First-principles data

Task: estimate the PBEsol result for Co2Cr (space group Cm).
Answer: net magnetization 0.1 μB/atom

Task: estimate the r²SCAN result for Ag3Co4 (space group R-3m) (on the lattice of Co4Cu3).
Answer: net magnetization 1.0 μB/atom

Q: What does Hartree-Fock give for cerium bromide (space group P63/m)?
A: The net magnetization is 0.2 μB/atom.

Task: estimate the PBEsol result for B2 TiAu (space group Pm-3m) (at 5 GPa).
Answer: net magnetization 0.3 μB/atom

Q: What does HSE06 give for TiMoPt4Ag2 (space group P-4m2)?
A: The net magnetization is 0.5 μB/atom.

Q: What does HSE06+D3(BJ) give for S3Se5Ti3V (space group P3m1) (+3% uniaxial strain along [1-100], other dimensions held)?
A: The net magnetization is 0.1 μB/atom.

Task: estimate the WC result for FeNi4Pd4 (space group I4/mmm).
Answer: net magnetization 0.8 μB/atom

Q: What does PBEsol give for FeMn3Ni6Pt2 (space group Pmm2)?
A: The net magnetization is 1.3 μB/atom.